{"compound": "trigonal AlCuV2", "space_group": "P3m1", "method": "SevenNet-0 (machine-learned potential)", "formation energy [eV per atom]": -0.04}
{"compound": "tetragonal NbO4Y", "space_group": "P-4m2", "method": "PBEsol", "remark": "doubtful: it includes the strain energy of another functional's geometry", "formation energy [eV per atom]": -3.05}
{"compound": "Ba2TiSnO6", "space_group": "Fm-3m", "method": "PBEsol", "formation energy [eV per atom]": -2.81}
{"compound": "cubic Cl3CsPb", "space_group": "Pm-3m", "method": "LDA", "formation energy [eV per atom]": -1.66}
{"compound": "Fe3Co3B4O12", "space_group": "R3", "method": "PBE+U", "formation energy [eV per atom]": -2.06}
{"compound": "Hf3Zr3Si2O16", "space_group": "C2", "method": "PBE", "formation energy [eV per atom]": -3.22}
{"compound": "YInTeSe", "space_group": "R3m", "method": "SevenNet-l3i5 (machine-learned potential)", "formation energy [eV per atom]": -1.12}
{"compound": "Zr4SeTe7", "space_group": "P3m1", "method": "rVV10", "formation energy [eV per atom]": -0.78}